Calculated properties

HSE06 on r2SCAN geometries predicts that a Zn atom (bonded to 3 O; 3.02 Å from the defect) at an O vacancy with one H 3.5 Å away (charge -1; as H on metal; the missing O was bonded to 1 In and 3 Zn; the metals nearest to the vacant site are In at 1.6 Å, Zn at 1.9 Å, Zn at 2.6 Å, Zn at 2.6 Å and Zn at 3.0 Å) in amorphous In-Zn mixed oxide with a molar In-to-Zn ratio of 1:5 (remark: such values missed their lab check; a learned potential made the glass; metals trap two of the electrons, and in HSE06 such forms are almost never as stable as charge +1; includes a lasting rearrangement of the glass) has a ⁶⁷Zn quadrupole coupling constant (C_Q) of 53.2 MHz.